Calculated properties

α-cristobalite SiO2(101) surface with 4.9 single silanol groups per nm², band of the O-H stretch of weakly hydrogen-bonded OH bonded to Si (one mode per cell) at the reacting site before the step O-HfCl3* + NH3 → O-HfCl2(NH2)* + HCl (earlier: HfCl4 binds at O-H and loses Cl as HCl), 1.6 nm² supercell by rev-vdW-DF2 (remark: such values missed their lab check in r2SCAN+rVV10) -> harmonic wavenumber 3642 cm-1